DFT results

| compound | space group | system | functional | result | experiment |
|---|---|---|---|---|---|
| tetragonal lanthanum rhodium platinum silicide LaRhPtSi2 | P4/nmm | - | BLYP | theoretical band gap 0.00 eV | - |
| rock-salt calcium oxide | - | -3.6% biaxial strain in the (110) plane | GLLB-SC | average electron effective mass 0.62 mₑ | unstrained CaO (phase not stated): electron mass = 0.5 m_e (700 K, Hall mobility) |
| tetragonal niobium titanium oxide NbTi2O6 | P42/mnm | - | HSE06 | theoretical band gap 0.00 eV | - |
| Co2AlSn2 | P-3m1 | +2% biaxial strain in the (10-10) plane | PET-OMAD-S (machine-learned potential) | volume 16.1 Å³ per atom | - |